MnNi3Zn2 [P4/mmm], aluminum on the zinc site (Al_Zn), substitution level 1/8; PBEsol; substitution energy: -0.85 eV
In4Ga3AlP8 [Pm], neutral In vacancy (site 1 of 4), 32-atom cell; MS-PBEl (remark: doubtful); total magnetization of the cell: 1.012 μ_B
Co2MoSi3 [R3m]; PBEsol; K0: 209 GPa
CdI2-type zirconium ditelluride, lead on the zirconium site (Pb_Zr), 25% Pb substitution; HSE06; N(E) within ~0.4 eV of EF: 0.448 states/eV per atom
CaPt2Ga2 [I4/mmm]; PBEsol; E_form: -0.81 eV atom⁻¹
Mn (manganese metal) [Fm-3m], substitutional chromium (Cr_Mn), substitution level 1/27; MACE-MPA-0 (machine-learned potential); substitution energy: 0.31 eV
Ag2GeSSe2 [Cmc21], (010) slab, 10.7 Å slab; r2SCAN; EA: 4.58 eV
InGa3PSb3 [P1], (010) slab, 10.7 Å slab; r²SCAN+SOC; EA: 4.05 eV
Ga5AlSb6 [Pmm2], neutral oxygen interstitial (O_i), 24-atom supercell, referenced to the pure elements; mBEEF (remark: doubtful: it includes the strain energy of another functional's geometry); formation enthalpy: -2.37 eV
ZnTiNb2O8 [P2], neutral oxygen vacancy (V_O) (site 2 of 4), 24-atom supercell, referenced to the pure elements; PBEsol; formation enthalpy: 5.45 eV
Na4Li4HfSnO8 [P-1]; PBEsol (remark: doubtful: it relaxed to a cell whose proportions differ from the given one's by over 8%); theoretical band gap: 2.55 eV
magnesium metasilicate post-perovskite, iridium on the magnesium site (Ir_Mg), substitution level 1/6; r2SCAN; theoretical max. energy gap near EF: 1.901 eV; theoretical HOMO-LUMO energy gap ΔEHL: 1.901 eV [expt.: undoped MgSiO3 (enstatite, Pbca): band gap = 8.8 eV (300 K, normal-incidence specular reflectance)]
Sr2MoAlO6 [Fm-3m], neutral Sr vacancy, 40-atom cell, from the pure elements; LDA (remark: doubtful: it includes the strain energy of another functional's geometry); formation enthalpy: 4.68 eV
VMo [Fd-3m]; r²SCAN+D3(BJ); N(E) within ~0.4 eV of EF: 0.846 states/eV per atom
Ti5Mo [P-1]; LDA; N(E) within ~0.2 eV of EF: 1.275 states/eV per atom
PbF3 [Fm-3m], (001) slab, 9.0 Å slab; HSE06; ionization energy: 9.25 eV